{"formula": "Ni₅SnP", "sg": "#123", "xc": "OFR2", "formation energy [eV per atom]": -0.36}
{"formula": "InScCl₆", "sg": "#5", "xc": "rev-vdW-DF2", "formation energy [eV per atom]": -1.77}
{"formula": "PdB", "sg": "#141", "xc": "MACE-MPA-0 (machine-learned potential)", "formation energy [eV per atom]": 0.00}
{"formula": "WAg3", "sg": "Pm-3m", "xc": "r²SCAN", "formation energy [eV per atom]": 1.07}
{"formula": "C₇H₇FO₄", "sg": "#2", "xc": "SevenNet-0+D3(BJ) (machine-learned potential)", "formation energy [eV per atom]": -0.67}
{"formula": "TaPtS₂Se₂", "sg": "#6", "xc": "RPA@r2SCAN", "remark": "doubtful: it includes the strain energy of another functional's geometry", "formation energy [eV per atom]": -0.64}
{"formula": "VTaFe₄", "sg": "#216", "xc": "GGA-PBEsol", "remark": "doubtful", "formation energy [eV per atom]": -0.18}
{"formula": "Cd₄ZnS₄Te", "sg": "#44", "xc": "WC", "formation energy [eV per atom]": -0.58}
{"formula": "Sc₄Sb₂SiP", "sg": "#164", "xc": "LDA", "remark": "doubtful: it includes the strain energy of another functional's geometry", "formation energy [eV per atom]": -0.99}
{"formula": "SrCoAl₂", "sg": "#11", "xc": "PET-OMat-S (machine-learned potential)", "formation energy [eV per atom]": -0.29}
{"formula": "ZnIr2Ge", "sg": "Fm-3m", "xc": "r²SCAN", "formation energy [eV per atom]": -0.21}
{"formula": "SrIrO₃", "sg": "#74", "xc": "GGA-PBEsol", "formation energy [eV per atom]": -1.68}
{"formula": "TiRhAuSn", "sg": "#216", "xc": "PET-MAD-S 1.6 (machine-learned potential)", "formation energy [eV per atom]": -0.41}
{"formula": "UB₂C", "sg": "#166", "xc": "GGA-PBEsol", "formation energy [eV per atom]": -0.36}
{"formula": "In2Ga2S5Se", "sg": "C2", "xc": "PET-OMat-S+D3(BJ) (machine-learned potential)", "formation energy [eV per atom]": -0.59}
{"formula": "NiAs-type BeTe", "sg": "P63/mmc", "xc": "rSCAN", "formation energy [eV per atom]": 0.10}
{"formula": "NiSb2Se6", "sg": "C2/m", "xc": "r2SCAN+rVV10", "formation energy [eV per atom]": -0.11}
{"formula": "IrRhPt₄Al₈", "sg": "#10", "xc": "HSE", "formation energy [eV per atom]": -1.20}
{"formula": "V₆Rh₇Al₁₆", "sg": "#139", "xc": "GGA-PBE", "formation energy [eV per atom]": -0.56}
{"formula": "MnRu3Co", "sg": "I4mm", "xc": "GGA-PBEsol", "remark": "not the ground state", "formation energy [eV per atom]": 0.12}
{"formula": "Zr₄N₃", "sg": "#12", "xc": "r²SCAN", "formation energy [eV per atom]": -1.71}
{"formula": "LaYSi₂O₇", "sg": "#15", "case": "C2 order with 33% unlike pairs", "xc": "HSE", "formation energy [eV per atom]": -3.39}
{"formula": "Hg₃ZnS₂Se₂", "sg": "#156", "xc": "LDA", "remark": "doubtful: it includes the strain energy of another functional's geometry", "formation energy [eV per atom]": -0.32}
{"formula": "Zr₄CoGa₃", "sg": "#25", "xc": "BEEF-vdW", "remark": "doubtful: it includes the strain energy of another functional's geometry", "formation energy [eV per atom]": -0.49}
{"formula": "SnGe12Si", "sg": "R3m", "xc": "GGA-PBEsol", "formation energy [eV per atom]": 0.03}
{"formula": "Zn₃N₂", "sg": "#12", "xc": "MACE-MPA-0 (machine-learned potential)", "formation energy [eV per atom]": 0.18, "experiment": "Zn3N2 (cubic D5_3 type, Ia-3): formation enthalpy -22.2 kJ/mol (298 K)"}
{"formula": "Sr₄Mg₄Ga₃Sn", "sg": "#6", "xc": "LDA", "remark": "doubtful: it includes the strain energy of another functional's geometry", "formation energy [eV per atom]": -0.44}
{"formula": "Pb₂SnCdTe₄", "sg": "#166", "xc": "r²SCAN", "formation energy [eV per atom]": -0.42}
{"formula": "Fe₂Co₃In", "sg": "#12", "xc": "BLYP", "remark": "doubtful: it includes the strain energy of another functional's geometry", "formation energy [eV per atom]": 0.20}
{"formula": "C8H8O2S2", "sg": "P-1", "xc": "rVV10", "formation energy [eV per atom]": -0.25}
{"formula": "NiCo₆Al", "sg": "#123", "xc": "MACE-MPA-0 (machine-learned potential)", "formation energy [eV per atom]": -0.10}
{"formula": "Ni3Sn2In", "sg": "Cmcm", "xc": "BEEF-vdW", "formation energy [eV per atom]": -0.16}